First-principles data

N12 predicts that a neutral missing Ba atom (VBa) in tetragonal BaAl2Sn2 in P4/nmm, no. 129 (30-atom cell, from the pure elements) (remark: doubtful: it includes the strain energy of another functional's geometry) has an E_form of 2.98 eV.
HSE06 hybrid DFT gives a neutral Pt-on-Co antisite in Y5Co2Pt in Fmmm (32-atom cell, from the pure elements) (remark: doubtful: it includes the strain energy of another functional's geometry) an E_form of -3.04 eV.
rVV10 gives neutral interstitial Ca (Ca_i) in tetragonal Ca3Cu2O4Br2 in I4/mmm, no. 139 (33-atom cell, from the pure elements) an E_form of -0.63 eV.
r2SCAN meta-GGA gives a neutral missing Mg atom (VMg) (site 2 of 3) in triclinic Mg5Pt3 in P-1, no. 2 (32-atom cell, Pt-rich) (remark: doubtful: it includes the strain energy of another functional's geometry) an E_form of 0.93 eV.
r2SCAN meta-GGA gives a neutral Al-on-Co antisite (AlCo) (site 1 of 3) in triclinic Co5Ni2Al7 in P-1, no. 2 (28-atom cell, from the pure elements) an E_form of 1.37 eV.
SG4 gives a neutral Pt vacancy in YPt2Cu in P4/mmm (32-atom cell, from the pure elements) (remark: doubtful: it includes the strain energy of another functional's geometry) an E_form of 2.22 eV.
r2SCAN meta-GGA predicts that a neutral Ti-on-Mo antisite (TiMo) in tetragonal Ti2MoSi2 in P4/mbm, no. 127 (40-atom cell, from the pure elements) has an E_form of -0.37 eV.
r2SCAN+rVV10 predicts that neutral interstitial F (F_i) in cubic LiTl2FeF6 in Fm-3m, no. 225 (30-atom cell, from the pure elements) (remark: doubtful: it includes the strain energy of another functional's geometry) has an E_form of -0.18 eV.
r2SCAN meta-GGA gives a neutral missing Ga atom (VGa) in monoclinic In6Ga in C2/m, no. 12 (28-atom cell, In-rich) (remark: doubtful) an E_form of 0.28 eV.
r2SCAN meta-GGA predicts that the neutral H interstitial (H_i) in tetragonal ordered Zr0.875Ti0.125N in P4/mmm, no. 123 (32-atom cell, from the pure elements) has an E_form of 1.42 eV.
r2SCAN meta-GGA predicts that a neutral missing S atom (VS) (site 1 of 4) in trigonal Cd5ZnS4Te2 in P3m1, no. 156 (36-atom cell, from the pure elements) has an E_form of 3.25 eV.
GGA-PBEsol predicts that a neutral missing B atom (VB) (site 2 of 2) in monoclinic Cd5B3O9Cl in Cm, no. 8 (36-atom cell, from the pure elements) has an E_form of 8.24 eV.
GGA-PBEsol predicts that a neutral missing S atom (VS) (site 4 of 4) in monoclinic ordered In0.75Ga0.25S in Pm, no. 6 (32-atom cell, from the pure elements) has an E_form of 2.34 eV.
HSE06 hybrid DFT gives a neutral missing Pt atom (VPt) (site 2 of 3) in tetragonal Ba2Pt4NiGe3 in P-4m2, no. 115 (30-atom cell, from the pure elements) (remark: doubtful: it includes the strain energy of another functional's geometry) an E_form of 1.42 eV.
SevenNet-0 (machine-learned potential) predicts that a neutral Al vacancy in ScGaAlN3 in P63mc (36-atom cell, from the pure elements) has an E_form of 6.46 eV.
MACE-MPA-0 (machine-learned potential) predicts that a neutral Ca-on-As antisite (CaAs) (9-fold site) in hexagonal CaMn6As4 in P-6m2, no. 187 (33-atom cell, from the pure elements) (remark: not the ground state) has an E_form of 4.56 eV.